Calculated properties

[r2SCAN] zirconium niobium arsenide (ZrNbAs) (I4/mmm, No. 139), biaxial ε_∥ = -0.8%, (001) plane: lattice parameter a = 3.875 Å, lattice parameter c = 14.59 Å, calculated density = 7.856 g/cm3, mean distance to the closest neighbouring atom = 2.757 Å, minimum first-shell distance around Nb = 2.740 Å, d_max from Nb to its first coordination shell = 2.779 Å